Relaxed structures from a DFT study of Mn substituting for Si at the coincidence interface of Si-terminated CoSi2(111) with Ta-terminated WC-type TaN(0001)

They can include metastable forms and reference structures, such as a clean host or a free molecule. Learned potentials proposed many of the starting structures, and made any amorphous part.

A periodic cell (Co35MnN36Si69Ta48, net moment 3.2 μB), relaxed in r2SCAN with the first 45 atoms held:
189
Lattice="9.3964 3.255 0 -7.5171 6.51 0 -0.1639 0.9145 26.5371" pbc="T T T"
Si 1.687 0.742 0.128
Si -0.131 4.011 0.103
Si 3.576 4.045 0.129
Si 7.318 3.988 0.099
Si -3.946 4.058 0.101
Si -2.024 7.272 0.135
Si 1.707 7.274 0.096
N 1.868 2.199 21.622
N -0.972 2.737 21.575
N 6.531 3.838 21.599
N 3.727 4.382 21.619
N 0.939 4.903 21.608
N -1.88 5.462 21.583
N -4.708 6.033 21.604
N 5.61 6.568 21.572
N -2.832 8.194 21.626
N 2.803 7.103 21.67
N -0.011 7.632 21.677
N 1.852 9.805 21.669
Ta 0.573 3.221 23.025
Ta 5.259 4.99 23.018
Ta -3.072 6.56 23.031
Ta -2.212 3.837 23.082
Ta 8.086 4.396 23.073
Ta 2.438 5.461 23.113
Ta -0.325 5.97 23.085
Ta -5.94 7.055 23.11
Ta 4.397 7.661 23.074
Ta -1.253 8.77 23.114
Ta 3.425 2.756 23.169
Ta 1.547 8.18 23.328
Si 5.187 3.729 25.204
Si 1.699 3.808 25.207
Si 3.328 7.011 25.234
Si -0.369 7.232 25.238
Si -4.138 7.261 25.209
Si 1.672 10.322 25.232
Si -2.219 3.852 25.54
Co -0.35 2.758 25.626
Co -2.204 6.015 25.647
Co 5.301 6.028 25.629
Co -5.937 5.936 25.697
Co 1.456 6.027 25.702
Co -0.284 9.345 25.703
Co 3.421 2.764 26.134
Si -0.171 1.893 1.584
Si -5.806 5.144 1.593
Si -2.032 5.161 1.589
Si 1.705 5.161 1.596
Si 5.464 5.164 1.579
Si -0.16 8.419 1.597
Si 3.596 1.915 1.798
Co 1.682 0.801 2.388
Co -3.915 4.082 2.354
Co -0.166 4.078 2.362
Co 3.594 4.117 2.395
Co 7.344 4.091 2.356
Co -2.009 7.324 2.403
Co 1.712 7.337 2.367
Si -2.043 3.011 3.179
Si 1.705 3.005 3.178
Si 5.485 3.019 3.199
Si -0.143 6.248 3.203
Si -3.917 6.252 3.172
Si 3.599 6.283 3.162
Si 1.684 9.508 3.193
Si 1.711 0.877 4.699
Si -3.906 4.138 4.676
Si 3.595 4.127 4.704
Si -0.164 4.154 4.687
Si 7.353 4.162 4.678
Si -2.026 7.419 4.713
Si 1.701 7.403 4.694
Co 3.603 6.304 5.444
Co 1.696 3.047 5.473
Co -2.027 3.078 5.49
Co 5.503 3.089 5.519
Co -3.893 6.324 5.473
Co -0.174 6.331 5.523
Co 1.685 9.597 5.499
Si -5.796 5.233 6.132
Si 3.604 1.999 6.214
Si 1.721 5.233 6.212
Si -0.17 2.004 6.317
Si -2.033 5.251 6.307
Si 5.492 5.263 6.276
Si -0.167 8.504 6.32
Si -2.022 3.143 7.742
Si 3.645 6.358 7.721
Si 1.699 3.122 7.755
Si 5.527 3.178 7.819
Si -3.84 6.418 7.761
Si -0.194 6.357 7.82
Si 1.681 9.674 7.781
Co -5.76 5.323 8.383
Co 3.64 2.11 8.51
Co 1.749 5.273 8.514
Co -0.197 2.086 8.723
Co -2.042 5.271 8.721
Co 5.527 5.381 8.66
Co -0.147 8.545 8.727
Si 1.804 7.44 9.032
Si 1.745 0.977 9.083
Si -4.015 4.321 9.347
Si 7.343 4.211 9.404
Si -0.072 4.287 9.414
Si 3.6 4.29 9.356
Si -2.109 7.486 9.416
Mn -1.989 3.203 10.393
Si -5.892 5.43 10.635
Si 3.405 2.192 10.749
Si 1.581 5.483 10.815
Si 5.246 5.469 10.946
Si -0.504 8.814 10.939
Si -2.149 5.52 11.108
Co 1.496 7.762 11.171
Co 1.388 1.159 11.257
Co -4.039 4.351 11.794
Co 3.411 4.504 11.836
Co 7.045 4.374 11.908
Co -2.382 7.672 11.857
Co -0.247 4.578 11.979
Si -0.482 2.338 12.189
Si 1.696 3.229 12.2
Si 5.159 3.297 12.236
Si -4.424 6.614 12.196
Si -0.211 6.847 12.237
Si 3.245 6.752 12.225
Si 1.615 9.709 12.22
Ta 3.434 2.723 14.266
Ta -2.211 3.796 14.251
Ta 5.303 4.935 14.266
Ta 2.47 5.381 14.332
Ta -3.117 6.486 14.349
Ta -5.999 7.098 14.292
Ta 1.556 8.073 14.281
Ta -1.238 8.635 14.294
Ta 8.099 4.327 14.383
Ta 4.393 7.65 14.353
Ta 0.561 3.254 14.452
Ta -0.341 5.875 14.471
N 1.873 2.175 15.81
N -0.991 2.705 15.835
N 6.529 3.804 15.786
N 3.735 4.343 15.771
N -1.916 5.402 15.849
N -4.724 6.005 15.796
N 5.609 6.532 15.787
N 2.801 7.043 15.789
N -0.011 7.59 15.815
N -2.816 8.142 15.78
N 1.859 9.753 15.796
N 0.928 4.877 15.889
Ta 3.431 2.724 17.238
Ta 5.299 4.894 17.23
Ta 4.358 7.611 17.25
Ta -1.272 8.692 17.247
Ta 0.606 3.26 17.287
Ta -2.225 3.804 17.251
Ta 8.116 4.343 17.262
Ta 2.489 5.438 17.265
Ta -0.333 5.979 17.294
Ta -3.155 6.526 17.255
Ta -5.972 7.063 17.252
Ta 1.547 8.148 17.26
N 1.868 2.185 18.714
N -0.969 2.725 18.713
N 6.55 3.814 18.703
N 3.737 4.358 18.705
N 0.927 4.904 18.727
N -1.902 5.445 18.715
N -4.721 5.993 18.708
N 5.61 6.533 18.698
N 2.795 7.079 18.724
N -0.015 7.622 18.73
N -2.837 8.166 18.707
N 1.858 9.778 18.723
Ta 5.299 4.912 20.147
Ta 3.427 2.744 20.178
Ta 0.61 3.28 20.164
Ta -2.215 3.827 20.153
Ta 8.117 4.361 20.17
Ta 2.489 5.459 20.183
Ta -0.324 5.999 20.183
Ta -3.151 6.547 20.158
Ta -5.974 7.082 20.18
Ta 4.359 7.635 20.168
Ta 1.546 8.169 20.225
Ta -1.272 8.709 20.18

A periodic cell (Co35N36Si70Ta48), relaxed in r2SCAN with the first 45 atoms held:
189
Lattice="9.3964 3.255 0 -7.5171 6.51 0 -0.1639 0.9145 26.5371" pbc="T T T"
Si 1.687 0.742 0.128
Si -0.131 4.011 0.103
Si 3.576 4.045 0.129
Si 7.318 3.988 0.099
Si -3.946 4.058 0.101
Si -2.024 7.272 0.135
Si 1.707 7.274 0.096
N 1.868 2.199 21.622
N -0.972 2.737 21.575
N 6.531 3.838 21.599
N 3.727 4.382 21.619
N 0.939 4.903 21.608
N -1.88 5.462 21.583
N -4.708 6.033 21.604
N 5.61 6.568 21.572
N -2.832 8.194 21.626
N 2.803 7.103 21.67
N -0.011 7.632 21.677
N 1.852 9.805 21.669
Ta 0.573 3.221 23.025
Ta 5.259 4.99 23.018
Ta -3.072 6.56 23.031
Ta -2.212 3.837 23.082
Ta 8.086 4.396 23.073
Ta 2.438 5.461 23.113
Ta -0.325 5.97 23.085
Ta -5.94 7.055 23.11
Ta 4.397 7.661 23.074
Ta -1.253 8.77 23.114
Ta 3.425 2.756 23.169
Ta 1.547 8.18 23.328
Si 5.187 3.729 25.204
Si 1.699 3.808 25.207
Si 3.328 7.011 25.234
Si -0.369 7.232 25.238
Si -4.138 7.261 25.209
Si 1.672 10.322 25.232
Si -2.219 3.852 25.54
Co -0.35 2.758 25.626
Co -2.204 6.015 25.647
Co 5.301 6.028 25.629
Co -5.937 5.936 25.697
Co 1.456 6.027 25.702
Co -0.284 9.345 25.703
Co 3.421 2.764 26.134
Si -0.165 1.862 1.574
Si -5.799 5.119 1.586
Si -2.028 5.124 1.579
Si 1.705 5.131 1.585
Si 5.469 5.137 1.571
Si -0.156 8.393 1.585
Si 3.602 1.881 1.79
Co -3.907 4.045 2.348
Co 7.351 4.061 2.343
Co 1.714 7.306 2.347
Co 1.693 0.771 2.377
Co -0.161 4.032 2.352
Co 3.592 4.087 2.379
Co -2.001 7.282 2.381
Si 5.487 2.975 3.136
Si 3.6 6.249 3.135
Si -2.034 2.97 3.176
Si 1.712 2.964 3.173
Si -3.909 6.21 3.155
Si -0.135 6.198 3.155
Si 1.694 9.472 3.158
Si 1.733 0.818 4.683
Si -3.893 4.069 4.667
Si -0.147 4.067 4.672
Si 3.588 4.07 4.679
Si 7.37 4.096 4.662
Si -2.017 7.329 4.681
Si 1.716 7.343 4.661
Co 5.489 3.007 5.409
Co -3.886 6.246 5.444
Co -0.145 6.234 5.448
Co 3.595 6.249 5.41
Co 1.722 9.53 5.448
Co -2.006 3.004 5.498
Co 1.715 2.975 5.473
Si 3.613 8.422 6.139
Si 3.623 1.916 6.199
Si 1.73 5.155 6.216
Si 5.483 5.18 6.173
Si -0.153 8.422 6.168
Si -0.148 1.918 6.306
Si -2.011 5.172 6.258
Si 5.503 3.063 7.682
Si -0.126 6.231 7.746
Si -3.84 6.301 7.726
Si 3.587 6.256 7.694
Si 1.734 9.52 7.723
Si 1.736 3.011 7.761
Si -1.983 3.063 7.801
Co 3.66 8.426 8.408
Co 3.686 1.989 8.509
Co 1.74 5.154 8.539
Co 5.468 5.242 8.471
Co -0.172 8.416 8.457
Co -1.995 5.236 8.62
Co -0.125 1.929 8.675
Si 7.332 4.11 9.094
Si -5.705 7.345 9.071
Si 1.759 7.366 9.144
Si 3.64 4.148 9.309
Si -3.884 4.155 9.291
Si -2.019 7.405 9.356
Si -0.144 4.127 9.45
Si 5.528 5.291 10.712
Si -0.138 8.537 10.688
Si 3.648 8.5 10.655
Si 3.645 2.038 10.77
Si 1.751 5.223 10.797
Si -1.99 5.357 10.904
Co 1.63 0.978 11.256
Co 7.559 4.213 11.295
Co 1.792 7.4 11.383
Co -3.876 4.257 11.729
Co 3.752 4.24 11.787
Co -2.145 7.526 11.947
Co -0.154 4.373 11.987
Si -0.055 2.044 12.139
Si -2.11 3.02 12.072
Si 1.924 3.135 12.215
Si 5.707 3.257 12.189
Si -4.222 6.438 12.201
Si 3.64 6.434 12.163
Si -0.046 6.676 12.205
Si 1.804 9.466 12.178
Ta 3.474 2.753 14.299
Ta 8.075 4.345 14.274
Ta 5.294 4.925 14.266
Ta 2.474 5.424 14.285
Ta -5.981 7.112 14.256
Ta 1.549 8.092 14.341
Ta 0.556 3.269 14.422
Ta -2.237 3.878 14.4
Ta -3.119 6.54 14.437
Ta 4.381 7.668 14.351
Ta -1.241 8.636 14.399
Ta -0.385 5.922 14.482
N 1.877 2.205 15.795
N -0.987 2.719 15.83
N 6.528 3.824 15.784
N 3.737 4.369 15.77
N -4.737 6.023 15.816
N 5.589 6.551 15.826
N 2.809 7.057 15.799
N 1.85 9.786 15.767
N 0.919 4.896 15.87
N -1.912 5.454 15.918
N -0.006 7.605 15.867
N -2.822 8.166 15.855
Ta 8.116 4.363 17.246
Ta 5.297 4.913 17.239
Ta -5.98 7.085 17.247
Ta 3.425 2.744 17.255
Ta 0.606 3.276 17.278
Ta -2.225 3.82 17.284
Ta 2.486 5.453 17.258
Ta -0.328 5.996 17.314
Ta -3.163 6.548 17.296
Ta 4.353 7.628 17.264
Ta 1.548 8.168 17.273
Ta -1.272 8.714 17.282
N 1.863 2.197 18.717
N -0.966 2.734 18.715
N 6.554 3.832 18.71
N 3.734 4.373 18.71
N 0.929 4.913 18.729
N -1.9 5.457 18.735
N -4.731 6.006 18.719
N 5.606 6.544 18.71
N 2.793 7.088 18.729
N -0.012 7.634 18.747
N -2.841 8.181 18.729
N 1.855 9.794 18.722
Ta 3.424 2.751 20.184
Ta 0.61 3.286 20.163
Ta -2.215 3.833 20.162
Ta 8.117 4.367 20.169
Ta 5.298 4.919 20.152
Ta 2.488 5.465 20.185
Ta -0.322 6.005 20.191
Ta -3.152 6.553 20.171
Ta -5.976 7.089 20.181
Ta 4.357 7.641 20.174
Ta 1.547 8.176 20.23
Ta -1.271 8.717 20.191

A periodic cell (Co35MnN36Si69Ta48, net moment 3.2 μB), relaxed in r2SCAN with the first 45 atoms held:
189
Lattice="9.3964 3.255 0 -7.5171 6.51 0 -0.1639 0.9145 26.5371" pbc="T T T"
Si 1.687 0.742 0.128
Si -0.131 4.011 0.103
Si 3.576 4.045 0.129
Si 7.318 3.988 0.099
Si -3.946 4.058 0.101
Si -2.024 7.272 0.135
Si 1.707 7.274 0.096
N 1.868 2.199 21.622
N -0.972 2.737 21.575
N 6.531 3.838 21.599
N 3.727 4.382 21.619
N 0.939 4.903 21.608
N -1.88 5.462 21.583
N -4.708 6.033 21.604
N 5.61 6.568 21.572
N -2.832 8.194 21.626
N 2.803 7.103 21.67
N -0.011 7.632 21.677
N 1.852 9.805 21.669
Ta 0.573 3.221 23.025
Ta 5.259 4.99 23.018
Ta -3.072 6.56 23.031
Ta -2.212 3.837 23.082
Ta 8.086 4.396 23.073
Ta 2.438 5.461 23.113
Ta -0.325 5.97 23.085
Ta -5.94 7.055 23.11
Ta 4.397 7.661 23.074
Ta -1.253 8.77 23.114
Ta 3.425 2.756 23.169
Ta 1.547 8.18 23.328
Si 5.187 3.729 25.204
Si 1.699 3.808 25.207
Si 3.328 7.011 25.234
Si -0.369 7.232 25.238
Si -4.138 7.261 25.209
Si 1.672 10.322 25.232
Si -2.219 3.852 25.54
Co -0.35 2.758 25.626
Co -2.204 6.015 25.647
Co 5.301 6.028 25.629
Co -5.937 5.936 25.697
Co 1.456 6.027 25.702
Co -0.284 9.345 25.703
Co 3.421 2.764 26.134
Si -0.15 1.76 1.582
Si -2.006 5.022 1.589
Si 1.732 5.024 1.596
Si 5.492 5.035 1.581
Si -0.127 8.28 1.596
Si 3.613 8.274 1.591
Si 3.63 1.73 1.8
Co -3.898 3.931 2.352
Co -0.13 3.912 2.36
Co 7.375 3.931 2.355
Co 3.632 3.951 2.385
Co -5.815 7.158 2.392
Co -1.963 7.153 2.405
Co 1.75 7.173 2.371
Si -2.015 2.834 3.149
Si 1.753 2.825 3.187
Si 5.524 2.823 3.185
Si -3.883 6.071 3.175
Si -0.096 6.052 3.207
Si 3.64 6.094 3.191
Si 1.722 9.319 3.179
Si -3.868 3.837 4.674
Si -0.083 3.826 4.683
Si 3.682 3.813 4.7
Si 7.41 3.814 4.676
Si -5.745 7.074 4.698
Si -1.945 7.057 4.713
Si 1.797 7.062 4.697
Co -1.994 2.736 5.434
Co 1.827 2.728 5.489
Co 5.557 2.7 5.49
Co -3.848 6.007 5.469
Co -0.054 5.97 5.522
Co 3.68 5.955 5.515
Co 1.769 9.215 5.488
Si -0.095 1.65 6.128
Si -1.963 4.889 6.211
Si 3.682 8.139 6.205
Si 3.695 1.618 6.314
Si 1.813 4.871 6.307
Si 5.564 4.859 6.265
Si -0.081 8.111 6.309
Si -1.97 2.593 7.719
Si 5.597 2.599 7.739
Si 1.875 2.63 7.771
Si 3.733 5.806 7.815
Si -3.8 5.896 7.752
Si -0.053 5.907 7.817
Si 1.82 9.034 7.775
Co -0.05 1.479 8.382
Co -1.966 4.76 8.514
Co 3.746 7.962 8.502
Co 5.627 4.696 8.645
Co 1.829 4.77 8.695
Co -3.748 8.04 8.713
Co -0.076 8.041 8.718
Si -0.108 3.637 9.046
Si -5.683 6.919 9.082
Si 7.593 3.713 9.331
Si -3.743 3.643 9.355
Si 3.715 3.697 9.396
Si -1.908 6.811 9.425
Si 1.876 6.975 9.408
Mn 5.611 2.484 10.394
Si 0.088 1.48 10.639
Si 3.908 8.066 10.746
Si -1.72 4.747 10.818
Si 5.815 4.837 10.927
Si 2.191 4.872 10.926
Si 0.179 7.951 11.095
Co 0.278 3.666 11.199
Co -5.388 7.056 11.267
Co -3.488 3.63 11.826
Co 7.6 3.657 11.773
Co 2.161 7.067 11.845
Co 3.971 3.798 11.919
Co -1.59 6.778 11.963
Si -1.466 2.64 12.229
Si 1.917 2.582 12.221
Si 0.362 5.624 12.234
Si -3.744 5.747 12.196
Si 3.988 5.969 12.233
Si -3.417 8.074 12.187
Si 2.224 9.362 12.2
Ta 0.515 3.393 14.28
Ta -2.272 3.941 14.342
Ta 8.131 4.394 14.343
Ta 5.326 4.966 14.261
Ta 2.405 5.53 14.286
Ta -5.942 7.168 14.292
Ta 4.346 7.7 14.266
Ta 1.485 8.223 14.348
Ta -1.303 8.787 14.256
Ta 3.399 2.854 14.389
Ta -0.443 6.126 14.479
Ta -3.153 6.662 14.453
N 1.824 2.276 15.795
N -0.999 2.812 15.785
N 6.551 3.893 15.784
N 3.731 4.464 15.786
N 0.884 4.981 15.811
N -4.748 6.056 15.811
N 5.59 6.611 15.772
N 2.76 7.133 15.781
N -2.855 8.271 15.84
N 1.864 9.848 15.795
N -1.94 5.52 15.893
N -0.056 7.72 15.854
Ta 0.585 3.339 17.243
Ta 8.109 4.424 17.247
Ta 5.286 4.972 17.229
Ta 2.467 5.512 17.246
Ta 4.339 7.677 17.237
Ta 3.403 2.808 17.265
Ta -2.235 3.879 17.258
Ta -0.351 6.056 17.297
Ta -3.178 6.601 17.289
Ta -5.993 7.137 17.251
Ta 1.53 8.224 17.271
Ta -1.29 8.777 17.261
N 1.846 2.239 18.71
N -0.974 2.779 18.702
N 6.544 3.873 18.701
N 3.723 4.419 18.707
N 0.913 4.953 18.713
N -1.911 5.494 18.725
N -4.739 6.038 18.711
N 5.597 6.584 18.697
N 2.784 7.127 18.72
N -0.025 7.675 18.737
N -2.85 8.221 18.724
N 1.848 9.832 18.723
Ta 5.292 4.941 20.147
Ta 3.418 2.772 20.183
Ta 0.603 3.309 20.154
Ta -2.22 3.854 20.153
Ta 8.112 4.389 20.166
Ta 2.481 5.487 20.179
Ta -0.329 6.026 20.184
Ta -3.158 6.574 20.166
Ta -5.981 7.11 20.18
Ta 4.353 7.66 20.167
Ta 1.541 8.195 20.226
Ta -1.278 8.738 20.185

A periodic cell (Co35MnN36Si69Ta48, net moment 2.5 μB), relaxed in r2SCAN with the first 45 atoms held:
189
Lattice="9.3964 3.255 0 -7.5171 6.51 0 -0.1639 0.9145 26.5371" pbc="T T T"
Si 1.687 0.742 0.128
Si -0.131 4.011 0.103
Si 3.576 4.045 0.129
Si 7.318 3.988 0.099
Si -3.946 4.058 0.101
Si -2.024 7.272 0.135
Si 1.707 7.274 0.096
N 1.868 2.199 21.622
N -0.972 2.737 21.575
N 6.531 3.838 21.599
N 3.727 4.382 21.619
N 0.939 4.903 21.608
N -1.88 5.462 21.583
N -4.708 6.033 21.604
N 5.61 6.568 21.572
N -2.832 8.194 21.626
N 2.803 7.103 21.67
N -0.011 7.632 21.677
N 1.852 9.805 21.669
Ta 0.573 3.221 23.025
Ta 5.259 4.99 23.018
Ta -3.072 6.56 23.031
Ta -2.212 3.837 23.082
Ta 8.086 4.396 23.073
Ta 2.438 5.461 23.113
Ta -0.325 5.97 23.085
Ta -5.94 7.055 23.11
Ta 4.397 7.661 23.074
Ta -1.253 8.77 23.114
Ta 3.425 2.756 23.169
Ta 1.547 8.18 23.328
Si 5.187 3.729 25.204
Si 1.699 3.808 25.207
Si 3.328 7.011 25.234
Si -0.369 7.232 25.238
Si -4.138 7.261 25.209
Si 1.672 10.322 25.232
Si -2.219 3.852 25.54
Co -0.35 2.758 25.626
Co -2.204 6.015 25.647
Co 5.301 6.028 25.629
Co -5.937 5.936 25.697
Co 1.456 6.027 25.702
Co -0.284 9.345 25.703
Co 3.421 2.764 26.134
Si -0.177 1.856 1.574
Si -5.809 5.111 1.585
Si -2.041 5.122 1.579
Si 1.699 5.124 1.587
Si 5.46 5.131 1.574
Si -0.165 8.382 1.589
Si 3.591 1.873 1.792
Co -3.923 4.038 2.344
Co -0.175 4.029 2.348
Co 7.34 4.047 2.346
Co 1.676 0.762 2.376
Co 3.587 4.082 2.383
Co -2.014 7.277 2.387
Co 1.706 7.291 2.352
Si -2.054 2.958 3.16
Si 1.699 2.957 3.153
Si 5.474 2.966 3.158
Si -3.926 6.201 3.155
Si -0.149 6.191 3.161
Si 3.591 6.241 3.168
Si 1.681 9.454 3.157
Si 1.705 0.798 4.679
Si -3.933 4.06 4.658
Si -0.175 4.05 4.667
Si 3.586 4.08 4.687
Si 7.344 4.069 4.667
Si -2.054 7.314 4.689
Si 1.701 7.314 4.673
Co 1.715 2.968 5.442
Co 5.462 2.987 5.446
Co -3.936 6.223 5.443
Co 1.711 9.488 5.446
Co -2.065 2.99 5.464
Co -0.179 6.22 5.458
Co 3.588 6.255 5.465
Si -0.182 1.905 6.189
Si 3.593 1.9 6.217
Si 1.71 5.146 6.189
Si 5.46 5.158 6.236
Si -0.175 8.405 6.19
Si -2.047 5.146 6.253
Si 3.581 8.409 6.262
Si 1.716 2.993 7.723
Si 5.459 3.014 7.726
Si -0.186 6.233 7.747
Si -3.91 6.256 7.657
Si 3.59 6.268 7.744
Si 1.697 9.533 7.716
Si -2.116 3.04 7.763
Co -0.245 1.976 8.501
Co 1.714 5.14 8.488
Co -0.173 8.448 8.491
Co 3.631 1.886 8.557
Co -2.076 5.19 8.629
Co 5.427 5.158 8.575
Co 3.616 8.448 8.603
Si 1.719 7.327 9.099
Si -5.884 7.391 9.086
Si -0.151 4.132 9.34
Si 3.567 4.066 9.322
Si 7.314 4.099 9.293
Si -1.941 7.389 9.325
Si -3.953 3.98 9.418
Mn -3.91 6.203 10.085
Si -0.172 1.952 10.724
Si 1.812 5.302 10.742
Si -0.17 8.507 10.745
Si 3.565 1.985 10.816
Si -1.898 5.109 10.944
Si 5.437 5.165 10.855
Co -5.881 7.25 11.269
Co 1.971 7.663 11.26
Co 7.229 4.045 11.738
Co 3.509 4.134 11.828
Co 0.029 4.269 11.814
Co -2.018 7.256 11.829
Co -3.693 3.938 11.968
Si 5.33 2.977 12.174
Si 3.614 6.39 12.167
Si 0.27 6.622 12.163
Si 1.723 2.744 12.257
Si -1.744 2.862 12.284
Si 1.731 9.661 12.269
Si -4.344 6.101 12.352
Ta 5.317 4.92 14.157
Ta 3.454 2.754 14.309
Ta 2.468 5.409 14.326
Ta -5.965 7.117 14.26
Ta 1.572 8.095 14.331
Ta -1.208 8.677 14.347
Ta 0.528 3.289 14.409
Ta 8.113 4.358 14.359
Ta -0.374 5.973 14.423
Ta -3.085 6.565 14.436
Ta 4.373 7.637 14.356
Ta -2.235 3.899 14.456
N 1.869 2.208 15.793
N 6.551 3.833 15.781
N 3.743 4.374 15.755
N -4.715 6.014 15.813
N 5.602 6.546 15.809
N 2.803 7.054 15.814
N 0.005 7.615 15.848
N -2.811 8.191 15.843
N 1.866 9.783 15.789
N -0.984 2.737 15.857
N 0.914 4.899 15.86
N -1.907 5.467 15.917
Ta 5.302 4.916 17.225
Ta -5.971 7.086 17.249
Ta 3.431 2.749 17.25
Ta 0.609 3.281 17.278
Ta -2.22 3.826 17.293
Ta 8.124 4.367 17.263
Ta 2.489 5.455 17.26
Ta -0.325 6.002 17.302
Ta -3.156 6.555 17.291
Ta 4.358 7.629 17.261
Ta 1.554 8.17 17.273
Ta -1.266 8.719 17.269
N 1.867 2.2 18.715
N -0.962 2.739 18.723
N 6.554 3.834 18.706
N 3.739 4.375 18.706
N 0.929 4.917 18.726
N -1.895 5.464 18.734
N -4.725 6.007 18.717
N 5.608 6.543 18.709
N 2.796 7.09 18.73
N -0.01 7.637 18.74
N -2.836 8.186 18.725
N 1.861 9.795 18.726
Ta 5.299 4.92 20.149
Ta 3.427 2.753 20.182
Ta 0.612 3.288 20.164
Ta -2.213 3.835 20.163
Ta 8.119 4.369 20.173
Ta 2.49 5.466 20.184
Ta -0.321 6.007 20.189
Ta -3.15 6.556 20.169
Ta -5.974 7.091 20.182
Ta 4.359 7.642 20.173
Ta 1.548 8.177 20.229
Ta -1.27 8.718 20.187
